According to DFT-PBEsol, LaBiAl₂O₆ [Imm2] (under uniaxial strain of -1.5% in the [100] direction) (remark: without LO-TO splitting) has a highest zone-center phonon of 740 cm⁻¹. At the DFT (r2SCAN) level, scheelite-type HfSiO₄ [I4₁/a] (under biaxial strain of +2.4% in the (110) plane, other dimensions fixed) shows a computed smallest direct gap of 5.405 eV. At the hybrid DFT (HSE06) level, BeGaAlTe₄ [I4̄] (under biaxial strain of +1.6% in the (001) plane, other dimensions fixed) shows a computed band gap of 1.85 eV. At the r2SCAN+D4 level, rock-salt ZnO [Fm3̄m] (under uniaxial strain of -1.5% in the [111] direction) shows a static dielectric constant of 22.6. In experiments on unstrained ZnO (P63mc), the static permittivity is 8.8 (longitudinal-mode transducer).